First-principles data

crystal	symmetry	method	orbital-resolved DOS at EF for Ca 3d (eV⁻¹ per Ca atom)	orbital-resolved DOS at EF for Sn 5s (eV⁻¹ per Sn atom)	orbital-resolved DOS at EF for Sn 5p (eV⁻¹ per Sn atom)	orbital-resolved DOS at EF for N 2p (eV⁻¹ per N atom)
Ca2MgSnN	P4/mmm	DFT (r2SCAN)	0.21	0.010	0.91	0.29